Task: estimate the mTASK result for the gallium tin selenide GaSnSe3 [P-31m, #162].
Answer: theoretical electronic band gap 0.81 eV